Calculated properties

Calculations on YScIn2N4 (space group P4mm) (ε_biax = +2% in the (001) plane) with DFT-PBEsol (remark: without LO-TO splitting) yield a highest phonon wavenumber at q = 0 (without LO–TO splitting) of 629 cm-1.